Task: estimate the r²SCAN+rVV10 result for NaCsH2Se2 (I4/m).
Answer: E_f -0.78 eV/atom

Task: estimate the r²SCAN result for TiFeCa2O6 (P-1).
Answer: E_f -2.83 eV/atom

When Ir3Ta (Pm-3m) is measured, the density is 20.6 g/cm³ (approximate).
Task: estimate the r²SCAN result for Cu3Au-type Ir3Ta.
Answer: ρ_calc 21.24 g/cm3, crystal binding energy relative to isolated atoms 8.08 eV/atom and density of states at the Fermi level 0.28 per eV per atom

Task: estimate the r²SCAN result for La2Ni2InH5 (P4/mbm).
Answer: net magnetization 0.00 μ_B/atom

Q: What does r²SCAN give for RuCrSr2O6 (I4/m)?
A: The largest local moment is 2.15 μ_B, the magnetization is 0.00 T and the E(lowest non-FM order) − E(FM) is -288 meV per magnetic atom.

Experimentally, BaB6 (Pm-3m) has a density of 4.36 g/cm³ (cubic, 289 K).
Q: What does GGA-PBE give for barium hexaboride (BaB6) (Pm-3m)?
A: The ρ_calc is 4.32 g/cm3, the energy relative to competing phases is -432 meV atom⁻¹, the crystal binding energy relative to isolated atoms is 6.06 eV/atom and the density of states at the Fermi level is 0.02 per eV per atom.

Q: What does r²SCAN+U give for Ni2Li5F12 (R3)?
A: The net magnetization is 0.16 μ_B/atom.

Task: estimate the r²SCAN result for Ac2ZnO2Br4 (P-4m2).
Answer: volume per atom 26.6 Å³ per atom